First-principles data

Compound; System; Functional; Remark; Result
freestanding (001)-oriented monoclinic Hf0.5Zr0.5O2 (P21/c) thin film with a thickness of 4 cation layers; Hf and Zr in alternate planes, with 2 H2O taken up on each face per 27 Å² cell; r²SCAN+rVV10; this method missed its lab check; "surface energy (mean of both faces, relative to the crystal and free H2O at 0 K) -0.05 J/m^2; total-energy change on adsorption per H2O added to the pristine slab (negative if stabilizing) -1.610 eV"
freestanding ZrO2 membrane with (111) faces and 4 cation layers, derived from the cubic Fm-3m polymorph; bare, held to its symmetry; r²SCAN+rVV10; "not checked against measurements; keeps its phase only while its symmetry is held"; "surface energy (mean of both faces) 1.27 J/m^2; total energy relative to the bulk m-phase (P21/c) 581.0 meV per cation; excess energy over the most stable geometry identified for the same slab 27 meV per cation; absolute electrostatic potential energy difference between the vacuum regions on either side of the slab 0.00 eV"
freestanding (011)-oriented monoclinic HfO2 (P21/c) thin film with a thickness of 5 cation layers; bare; LDA on r²SCAN+rVV10 geometries; not checked against measurements; "surface energy (mean of both faces) 2.04 J/m^2; total energy relative to the bulk m-phase (P21/c) 947.8 meV per cation; absolute electrostatic potential energy difference between the vacuum regions on either side of the slab 0.55 eV"